Calculated properties

compound	symmetry	system	experiment	functional	remark	result
Zn3La2Si	Fmmm	-	-	PET-OMAD-S (machine-learned potential)	doubtful: it relaxed to a cell whose proportions differ from the given one's by over 8%; without LO-TO splitting	top optical phonon 266 cm⁻¹
cadmium selenide	P63/mmc	-	CdSe (phase not stated): band gap 1.7 eV (n-type electrode)	DFT (LDA)	-	computed band gap 0.00 eV
AlPt2Mn	Cmmm	+2% (010) biaxial strain	-	rVV10	not the ground state	volume 15.3 Å³ per atom
WNbZr2N4	C2/m	-	-	SevenNet-l3i5 (machine-learned potential)	-	shear modulus (Hill average) 73.20 GPa; Young's modulus (Hill average) 201.1 GPa; Poisson's ratio (Hill average) 0.374; longitudinal speed of sound in a polycrystal 6.263 km/s; transverse speed of sound in a polycrystal 2.811 km/s; elastic Debye temperature 417.7 K
WHfCSi	R3m	-	-	SevenNet-l3i5 (machine-learned potential)	-	volume 14.3 Å³ per atom
lithium tantalate	Pnma	pressurized to 12 GPa	LiTaO3 (R3c) at ambient pressure: smallest direct gap 4.9 eV (298 K)	DFT-HSE06	-	computed smallest direct gap 4.803 eV
InCd2LiSe4	I-42m	+1.5% (001) biaxial strain	-	DFT-HSE06	-	lattice constant a 6.170 Å; lattice constant c 11.76 Å; density 4.914 g/cm³; mean distance to the nearest neighbour 2.611 Å; shortest distance from Li to its first shell of neighbours 2.590 Å; longest distance from Li to its first shell of neighbours 2.590 Å
Co4Ga	I4/m	spins ferromagnetic	-	DFT-r2SCAN	-	net moment 1.33 μB per atom
Ga3Ru8V4Si	Pmmm	uniaxial strain ∥ [010]: -3%	-	rSCAN	-	density of states within about 0.4 eV of the Fermi level 0.504 states/eV per atom
Ag3Na3As2	R-3m	lattice fixed to that of Na3Ag3Sb2	-	mBEEF	-	computed band gap 0.70 eV
Hf4SnBN4	I4/m	-	-	MACE-MPA-0 (machine-learned potential)	-	lowest optical phonon at the zone centre (negative if imaginary) 61.07 cm⁻¹
Hf2TiMoO8	C2/m	-	-	PET-OMat-S (machine-learned potential)	-	volume 12.0 Å³ per atom
Pt3Nb	Pm-3m	lattice fixed to that of NbIr3	-	DFT-r2SCAN	-	bulk modulus 353 GPa
C6H2Br2N2O	P212121	at 1 GPa	-	DFT (LDA)	doubtful	hole mass (harmonic mean over directions) 5.498 m_e
Fe4UC4	I4/m	-	-	DFT-r2SCAN	-	density of states within about 0.2 eV of the Fermi level 0.690 states/eV per atom; spin polarisation near the Fermi level -22.84 %; largest spin moment on one atom 1.732 μB
Fe2NiB2	P4/mbm	-	-	SevenNet-0 (machine-learned potential)	-	bulk modulus 259 GPa
Li9NO3	Pm-3m	-	-	DFT-PBEsol	-	hole mass (harmonic mean over directions) 1.458 m_e; shear modulus (Hill average) 64.59 GPa; Young's modulus (Hill average) 150.0 GPa; elastic constant C11 160.0 GPa; elastic constant C12 30.56 GPa
ordered In0.625Ga0.375As	C2/m	-	-	HSE12s	-	volume 21.4 Å³ per atom
W2Ca6N6O	R-3	-	-	DFT-r2SCAN	-	volume 16.4 Å³ per atom
lithium tetrachlorogallate	I-4	pressurized to 2 GPa	-	DFT-HSE06	-	volume 23.6 Å³ per atom
Ni3Pd2PtFe4	P4mm	-	-	DFT-r2SCAN	-	elastic constant C13 170.1 GPa; elastic constant C33 254.3 GPa; elastic constant C44 93.66 GPa; largest spin moment on one atom 3.200 μB; Poisson's ratio (Hill average) 0.341; longitudinal speed of sound in a polycrystal 5.182 km/s
TaCo	Pm-3m	-	-	r2SCAN+SOC	not the ground state	net moment 0.92 μB per atom
W2P3	C2/m	-	-	r2SCAN+rVV10	doubtful: it includes the strain energy of another functional's geometry	energy of formation -0.41 eV per atom
LiCu3Au4	I4/mmm	-	-	DFT-PBEsol	-	volume 14.2 Å³ per atom
Nb4WSe10	R3m	+1.5% biaxial strain in the (0001) plane	-	GFN1-xTB (tight binding)	-	density of states within about 0.4 eV of the Fermi level 0.857 states/eV per atom
Al3Ta2	I4/mmm	-	Al3Ta2 (phase not stated): formation enthalpy -94.6 kJ/mol, or -0.196 eV/atom (298 K, Knudsen effusion mass spectrometry)	RPA@r2SCAN	-	energy of formation -0.14 eV per atom
MgCoNi3O8	R-3m	-3% biaxial strain in the (11-20) plane	-	DFT-HSE06	-	computed band gap 0.00 eV
TlHgCsCl6	P312	-	-	PET-OMAD-S (machine-learned potential)	-	energy of formation -1.02 eV per atom
Ge2SnS2Te	P3m1	-	-	TASK	-	mean electron mass 0.23 electron masses
BiScMg	P4/nmm	-	-	DFT (LDA)	doubtful: it includes the strain energy of another functional's geometry	energy of formation -0.45 eV per atom
ZrTiSe2H2Br2	R3m	-0.75% biaxial strain in the (0001) plane	-	GW (G0W0@r2SCAN)	-	computed smallest direct gap 2.570 eV
SnPt3Y3	Cmcm	-	-	DFT-PBEsol	-	lowest optical phonon at the zone centre (negative if imaginary) 36.92 cm⁻¹